First-principles data

Calculations on NO2I (P4bm) with HSE06 yield a computed least direct gap of 2.53 eV. With HSE06, we obtain for Ag3Au2Ga5O10 (R3m, no. 160) a computed least direct gap of 2.64 eV. With r2SCAN+rVV10, we obtain for KNaAu2O4 (P-1, no. 2) a density of 7.48 g/cm³ and a cohesive energy of 3.54 eV/atom. With HSE06, we obtain for TlSO3Cl (P21/m) a computed least direct gap of 5.33 eV.